Simulation summary

[optB88-vdW//rev-vdW-DF2] the reaction Cu(iPr-amd)* → Cu(CH3CH(CH2)NC(CH3)NCH(CH3)CH3)* + H* on Al-terminated θ-CuAl2(001) precovered with 21.9 Cu per nm², 1.83 nm² cell, iPr-amd: N,N'-diisopropylacetamidinate (remark: the same calculation in rev-vdW-DF2 missed its lab check on clean surfaces' barriers; the surface itself rearranges; the layer rearranges into a lower form than its reference; counts from the reactant's rearranged layer; the top may be too high, as its layer is in a higher form than the reactant's; the layer is metastable): ETS − EIS, with the adsorbed reactant as initial state = 1.41 eV
[rev-vdW-DF2] Mo(CH3)F5* → MoF5* + CH3* on Mo(321) (remark: this method missed its lab check; further bonds break past the saddle): ETS − EIS, with the adsorbed reactant as initial state = 0.00 eV
[optB88-vdW//rev-vdW-DF2] bond scission in TiI4* yielding TiI3* + I* on TiSi2(111) (Strukturbericht C54, Si-terminated, 8.8 preadsorbed Si* per nm²), slab area 1.36 × 10⁻¹⁴ cm² per cell (remark: the same calculation in rev-vdW-DF2 missed its lab check on clean surfaces' barriers): ETS − EIS, with the adsorbed reactant as initial state = 0.22 eV, TS energy vs. gas-phase reactant = -0.82 eV
[r2SCAN+rVV10//rev-vdW-DF2] decomposition of CHOH* into HCO* and H* over Ni/Si-terminated NiSi(010) (lattice constants ordered b < a < c) (remark: the same calculation in rev-vdW-DF2 missed its lab check): ETS − EIS, with the adsorbed reactant as initial state = 0.64 eV
[r2SCAN+rVV10//rev-vdW-DF2] SiCl2* -> SiCl* + Cl* on PtSi(011) with Si termination, in the b < a < c setting (remark: the same calculation in rev-vdW-DF2 missed its lab check): ETS − EIS, with the adsorbed reactant as initial state = 0.35 eV, TS energy vs. gas-phase reactant = -2.08 eV
[optB88-vdW//rev-vdW-DF2] reaction Ni(CH2CHCH)* → Ni* + CH2CHCH* on Al/Ni-terminated NiAl(110) precovered with 6.4 Al(CH3) per nm², slab area 0.94 × 10⁻¹⁴ cm² per cell (remark: the same calculation in rev-vdW-DF2 missed its lab check on clean surfaces' barriers; the layer rearranges into a higher form than its reference, and a lower one may exist; an adsorbed state may be short-lived; the barrier may be far too high, as the path may not begin at the reactant's lowest pose; the saddle has no imaginary mode on a rigid slab; the barrier may be too low, as DFT didn't follow the whole path): ETS − EIS, with the adsorbed reactant as initial state = 1.07 eV, activation energy of the reverse reaction from the separately adsorbed products = 1.31 eV
[r2SCAN+rVV10//rev-vdW-DF2] CH3* → CH2* + H* on Al/Ir-terminated IrAl(110) (remark: the same calculation in rev-vdW-DF2 missed its lab check): ETS − EIS, with the adsorbed reactant as initial state = 0.39 eV
[optB88-vdW//rev-vdW-DF2] CH2C(C)C(ads) → CH2CC(ads) + C(ads) on Ru(0001) (remark: the same calculation in rev-vdW-DF2 missed its lab check): ETS − EIS, with the adsorbed reactant as initial state = 0.42 eV
[RPBE//rev-vdW-DF2] H2O(ads) → OH(ads) + H(ads) on Si-terminated tetragonal WSi2(112): ETS − EIS, with the adsorbed reactant as initial state = 0.47 eV, TS energy vs. gas-phase reactant = 0.34 eV
[rev-vdW-DF2] reaction Ir(cyclo[CCH2CH2CHCHCH2CH2CH])(MeCp)* → Ir(MeCp)* + cyclo[CCH2CH2CHCHCH2CH2CH]* on Ir(211) (remark: this method missed its lab check): ETS − EIS, with the adsorbed reactant as initial state = 0.05 eV
[r2SCAN+rVV10//rev-vdW-DF2] splitting of CHCCH* into CHC* + CH* on the mixed nitrogen/titanium-terminated TiN(100) surface (remark: the same calculation in rev-vdW-DF2 missed its lab check): ETS − EIS, with the adsorbed reactant as initial state = 2.30 eV
[rev-vdW-DF2] elementary step cyclo[C(CH2CH3)(SiCl2)CHCHCHCH]* ⟶ cyclo[C(CH2CH3)(SiCl)CHCHCHCH]* + Cl* on the Ni-terminated (100) facet of δ-Ni2Si in the cell setting b < a < c (remark: this method missed its lab check): ETS − EIS, with the adsorbed reactant as initial state = 0.28 eV
[RPBE//rev-vdW-DF2] reaction Ta(N(CH3)2)2* → Ta(CH3NCH2)(N(CH3)2)* + H* on N-terminated ε-TaN(10-11) (remark: the barrier may be too low, as DFT didn't follow the whole path): ETS − EIS, with the adsorbed reactant as initial state = 0.69 eV
[rev-vdW-DF2] elementary step HI* → H* + I* on the Ru/Si-terminated (110) surface of RuSi in the CsCl structure (remark: this method missed its lab check; the saddle is mainly another motion than the bond's breaking): ETS − EIS, with the adsorbed reactant as initial state = 0.03 eV, TS energy vs. gas-phase reactant = -0.54 eV
[optB88-vdW//rev-vdW-DF2] the reaction Al(CH3)* → Al* + CH3* on Rh(111) (remark: the same calculation in rev-vdW-DF2 missed its lab check): ETS − EIS, with the adsorbed reactant as initial state = 1.03 eV
[r2SCAN+rVV10//rev-vdW-DF2] *C2H5 → *CH3CH + *H on NbSi2(10-12) (Si-terminated) (remark: the same calculation in rev-vdW-DF2 missed its lab check): ETS − EIS, with the adsorbed reactant as initial state = 0.82 eV
[RPBE//rev-vdW-DF2] *CH2CHCH → *CHCHCH + *H on TaSi2(10-12) (Si-terminated): ETS − EIS, with the adsorbed reactant as initial state = 0.74 eV
[RPBE//rev-vdW-DF2] dissociation of an adsorbed C6 chain into 2 adsorbed CCC fragments on the Si-terminated NiSi2(111) surface, chain-C6: a chain of bare carbon atoms (remark: the surface itself rearranges; a much lower path may exist): ETS − EIS, with the adsorbed reactant as initial state = 2.14 eV
[optB88-vdW//rev-vdW-DF2] Al–H bond cleavage in AlH(N(CH3)3)* to form Al(N(CH3)3)* and H* on W(110) (remark: the same calculation in rev-vdW-DF2 missed its lab check): ETS − EIS, with the adsorbed reactant as initial state = 0.12 eV
[optB88-vdW//rev-vdW-DF2] hydrogen transfer from cyclo[C(CH3)(SiH3)CHCHCHCH]* to the Sc/Si-terminated ScSi(010) surface (forming cyclo[C(CH3)(SiH2)CHCHCHCH]* + H*, axes c < a < b) (remark: the same calculation in rev-vdW-DF2 missed its lab check; the program warned about an electronic state; it probably has a faster way to split): ETS − EIS, with the adsorbed reactant as initial state = 0.29 eV, TS energy vs. gas-phase reactant = -1.89 eV
[RPBE//rev-vdW-DF2] reaction CuO(dmap)* → Cu(dmap)* + O* on Cu(111), dmap: 1-dimethylamino-2-propoxide (remark: the saddle has no imaginary mode on a rigid slab): ETS − EIS, with the adsorbed reactant as initial state = 0.16 eV
[RPBE//rev-vdW-DF2] elementary step *Cp → *cyclo[CCHCHCHCH] + *H on the Co/Si termination of CoSi2(110): ETS − EIS, with the adsorbed reactant as initial state = 1.41 eV
[rev-vdW-DF2] dissociation of C2H5* into CH3CH* and H* on the Si-terminated TiSi(210) surface (lattice parameters b < c < a) (remark: this method missed its lab check; the barrier may be too low, as DFT didn't follow the whole path): ETS − EIS, with the adsorbed reactant as initial state = 0.65 eV
[r2SCAN+rVV10//rev-vdW-DF2] reaction Rh(CH3CH(CH2)CH3)F2* → Rh(CH3CH(CH2)CH3)F* + F* on Al/Rh-terminated RhAl(110) (remark: the same calculation in rev-vdW-DF2 missed its lab check; further bonds break past the saddle): ETS − EIS, with the adsorbed reactant as initial state = 0.70 eV